{"formula": "4H-SiC/SiO2 heterostructure formed on the polar faces", "case": "Si atom (bonded to 3 C at 1.84 to 1.85 Å; 2.2 Å from the defect's centre; 1.2 Å into the 4H-SiC from the interface at the Si face (0001) of 4H-SiC) at an O vacancy with added F (charge 0; spin moment 1 μB; 1.0 Å into the amorphous SiO2 from the interface at the Si face (0001) of 4H-SiC) in a stack", "xc": "PBEsol ΔSCF on HSE06 geometries", "remark": "atoms' shifts narrowly missed their lab check; one small model of the interface; the mean of any spin-split line; the frozen core made Si's shifts 12% too large in test molecules", "change in the same atom's Si 2p binding energy on introducing the defect [eV]": -0.64}